Calculated properties

1. C7H8Cl3N (P2_1/c, monoclinic): r²SCAN+rVV10 shifted to the HSE06 gap refractive index n for 589 nm light polarised at 33° to the c axis 1.73, refractive index at 589 nm for light polarized along b 1.86, RI at 589 nm (vibration direction 41° from a) 1.90
2. C13H19NO3 (P-1, triclinic): r²SCAN+rVV10 shifted to the HSE06 gap refractive index n for 589 nm light polarised at 16° to the c axis 1.56, RI at 589 nm (vibration direction 28° from a) 1.83, n(589 nm, E nearly ⊥ ac) 1.93
3. Cu2HfTe2Se (C2/m, monoclinic): r²SCAN shifted to the HSE06 gap RI at 589 nm (vibration direction 26° from a) 3.61, refractive index at 589 nm for light polarized along b 3.75, refractive index n for 589 nm light polarised at 17° to the c axis 4.08
4. C16H14Cl2N2O2 (P-1): r²SCAN+rVV10 shifted to the HSE06 gap RI at 589 nm (vibration direction 26° from a) 1.56, RI at 589 nm (vibration direction 27° from b) 2.02, refractive index n for 589 nm light polarised at 8° to the c axis 2.73